Calculated properties

When substitutional Ti on the Hf site (site 2 of 3) in C₆Hf₃NbTa₂ [P3m1, trigonal] (1 in 9) is calculated with r2SCAN+SOC, the substitution energy E_sub is 0.33 eV.
When substitutional Cu on the Ag site in gamma-CuTi-type AgTi (1 in 16) is calculated with HSE06, the substitution energy E_sub is 0.13 eV.
When I substituting for Te in SrPdTe [P63/mmc] (1 in 18) is calculated with optB88-vdW (remark: doubtful: it includes the strain energy of another functional's geometry), the substitution energy E_sub is 1.14 eV.
When substitutional Cr on the Mn site in MnO₄W [P-1, triclinic] (1 in 6) is calculated with r2SCAN, the substitution energy E_sub is -0.79 eV.
We ran r2SCAN on substitutional Hg on the In site (next to 3 As and 1 P) in As₃GaIn₄P₂ [C2, monoclinic] (1 in 12) and found that its substitution energy E_sub is 1.67 eV.
We ran BLYP on Ag substituting for Hg in CdHgZnS3 [P21] (1 in 6) (remark: doubtful: it includes the strain energy of another functional's geometry) and found that its substitution energy E_sub is 1.23 eV.
We ran PBEsol on Ga substituting for Ge in Sc4Ir7Ge6 [Im-3m] (1 in 12) and found that its substitution energy E_sub is 0.27 eV.
We ran PBEsol on substitutional Ru on the Mg site (4-fold site) in Mg₂O₄Si [Cmc2₁, orthorhombic] (1 in 12) and found that its substitution energy E_sub is 6.43 eV.
We ran PET-OMat-S (machine-learned potential) on substitutional P on the S site in Cu₂MgS₂Se₂Si [C2, monoclinic] (1 in 8) and found that its substitution energy E_sub is 1.20 eV.
When substitutional Se on the Te site (site 4 of 4) in GeTe₄Ti [Cmc2₁, orthorhombic] (1 in 24) is calculated with rVV10, the substitution energy E_sub is -0.34 eV.
We ran PET-OMat-S (machine-learned potential) on Ti substituting for Co in Heusler MnCo2Si [Fm-3m] (1 in 16) and found that its substitution energy E_sub is 0.55 eV.
When substitutional Se on the B site in B₆Y [Pm-3m, cubic] (1 in 24) is calculated with r2SCAN (remark: doubtful), the substitution energy E_sub is 4.20 eV.
We ran LDA on substitutional Ir on the Pb site (site 1 of 2) in O₄Pb₃ [Pbam, orthorhombic] (1 in 12) (remark: doubtful: it includes the strain energy of another functional's geometry) and found that its substitution energy E_sub is 0.47 eV.
When substitutional Sn on the Si site (6-fold site) in Ni₃Si₄ [R-3m, rhombohedral] (1 in 16) is calculated with PBEsol, the substitution energy E_sub is 0.43 eV.
We ran PBEsol on substitutional Cl on the O site (site 1 of 6) in NbO₅Ta [C2, monoclinic] (1 in 20) and found that its substitution energy E_sub is 3.96 eV.
When substitutional Cu on the Mg site in Ba₂Mg₃Zn [R-3m, rhombohedral] (1 in 12) is calculated with HSE06 (remark: doubtful: it includes the strain energy of another functional's geometry), the substitution energy E_sub is 0.50 eV.
When substitutional In on the Sb site in CaP₂Pt₇Sb₂ [I4/mmm, tetragonal] (1 in 4) is calculated with PBEsol, the substitution energy E_sub is 0.16 eV.
We ran HSE06 on substitutional Cu on the Nb site in NbS [P3m1, trigonal] (1 in 18) and found that its substitution energy E_sub is 1.19 eV.
When substitutional O on the N site (6-fold site) in Mg₃MnN₃ [Cmcm, orthorhombic] (1 in 12) is calculated with r2SCAN, the substitution energy E_sub is -2.51 eV.
We ran PBEsol on substitutional Ga on the Cd site (next to 4 Te) in Cd₄SeTe₄Zn [I-4m2, tetragonal] (1 in 20) (remark: doubtful) and found that its substitution energy E_sub is 0.82 eV.
We ran LDA+SOC on Cd substituting for Ti in C15 TiCo2 [Fd-3m] (1 in 8) (remark: doubtful: it includes the strain energy of another functional's geometry) and found that its substitution energy E_sub is 1.50 eV.
We ran PBEsol on substitutional Cd on the Al site in AlAsGaP [Pmm2, orthorhombic] (1 in 8) (remark: doubtful) and found that its substitution energy E_sub is 1.62 eV.
When substitutional Sr on the Yb site in cubic As₃Yb₄ (1 in 16) is calculated with PBEsol, the substitution energy E_sub is 0.44 eV.
We ran PET-OMat-S (machine-learned potential) on substitutional Cr on the vanadium site in V₂W [Fd-3m, cubic] (1 in 16) and found that its substitution energy E_sub is 0.11 eV.